First-principles data

With a collision-limit estimate on r2SCAN-D4//PBE0-D3(BJ), we obtain for the gas-phase reaction ReCp(CO)2(NCMe) → ReCp(CO)2 + MeCN (NCMe: acetonitrile) (remark: not checked against measurements) an upper bound on log10(k∞/s⁻¹) at 200 °C of -3.1, an upper bound on log10(k∞/s⁻¹) at 300 °C of 0.5 and an upper bound on log10(k∞/s⁻¹) at 400 °C of 3.1. Calculations on the gas-phase reaction Cu(hfac)2 → Cu(hfac) + hfac (hfac: hexafluoroacetylacetonato) with a collision-limit estimate on PBE0-D3(BJ) (remark: not checked against measurements) yield an upper bound on log10(k∞/s⁻¹) at 200 °C of -13.9, an upper bound on log10(k∞/s⁻¹) at 300 °C of -7.7 and an upper bound on log10(k∞/s⁻¹) at 400 °C of -3.3.